Compound & Case & Method & r_min(Ir–P), charge state q = -1 [angstrom] & Displacement of Ir from the lattice site in charge state -1 [angstrom] & r_min(Ir–P), charge state q = -2 [angstrom] & Displacement of Ir from the lattice site in charge state -2 [angstrom] \\
\hline
GaP & substitutional Ir on the Ga site (Ir_Ga) & DD-RSH-CAM & 2.26 & 0.17 & 2.26 & 0.19 \\